DFT results

transition state of the gas-phase ligand exchange NbH3Cp2 + AlCl3 → NbH2Cp2Cl + AlHCl2, via the spin-singlet route
functional: ωB97X-D3(BJ)
Al-H distance (forming bond): 1.60 Å
Al-H Mayer bond order (forming bond): 0.66

homogeneous gas reaction in which AlH(CH$_{3}$)Cl and AlH$_{3}$ swap ligands to yield AlH$_{2}$Cl and AlH$_{2}$(CH$_{3}$)
functional: ωB97X-D3(BJ)
Al-H distance (new bond in the first product): 1.57 Å
Al-H Mayer bond order (new bond in the first product): 0.95
Hirshfeld charge on the Al in the first product: 0.52 e
Al-C distance (new bond in the second product): 1.95 Å
Al-C Mayer bond order (new bond in the second product): 1.07
Hirshfeld charge on the Al in the second product: 0.52 e